First-principles data

Crystal & System & Method & Remark & Result \\
\hline
OZn & Sn$_{\mathrm{Zn}}$-V$_{\mathrm{Zn}}$ pair, charge +1, spin 1/2, about C1 symmetry, nucleus: Zn with 4 O at 1.93 to 2.00 Å, 2.0 Å from the atom with the most spin & DFT-HSE06 & - & eQV_zz/h (⁶⁷Zn) 17.9 MHz; EFG asymmetry parameter η 0.42; local spin population from Voronoi analysis 0.005 electrons; PAW-sphere s spin population of the atom -0.005 electrons; atomic p spin population ρ$_{p}$ (PAW sphere) -0.006 electrons; atomic d spin population ρ$_{d}$ (PAW sphere) 0.016 electrons \\
Si & Zn$_{\mathrm{Si}}$-H$_{\mathrm{i}}$ pair, charge 0, spin 1/2, about C1 symmetry, nucleus: Zn with 1 H at 1.75 Å and 3 Si at 2.33 to 2.39 Å, part of the defect, 2.39 Å from the atom with the most spin & PBEsol on HSE06 geometries & probably depends on the cell's size; the sign means little, as η is near 1 & eQV_zz/h (⁶⁷Zn) -33.4 MHz \\